compound; case; theory; smallest-magnitude principal component of the carbon-13 HFC tensor [MHz]; ¹³C hyperfine tensor eigenvalue with the second-largest absolute value [MHz]; A(¹³C) principal value (largest in magnitude) [MHz]; core-polarization contribution to the ¹³C isotropic hyperfine coupling constant [MHz]
zinc-blende silicon carbide; N_i defect, 3C polytype, charge 0, spin 1/2, about C2v symmetry, nucleus: C with 4 Si at 1.90 to 1.92 Å, 3.08 Å from the atom with the most spin, mean of 2 alike; HSE06; 4.10; 4.29; 7.31; -0.41